Simulation summary

Task: estimate the r2SCAN molecular dynamics result for the recoil ejection of HfF from the surface of (-111) facet of monoclinic HfO2 with an added HF loading of 0.8 per nm² on the formerly bare surface (kick along the outward normal to the entire HfF group with the ligands it shares with neighbours, 6 Hf–O and 1 F–Hf surface bonds, Hf 1.71 Å beneath the top atom, cell area 1.31 nm², 0 K) (remark: not checked against measurements).
Answer: estimated outward kinetic energy of the ejected HfFO(OH) after a recoil of 24.39 eV 4.66 eV and estimated outward kinetic energy of the ejected HfFO(OH) after a recoil of 31.9 eV 8.78 eV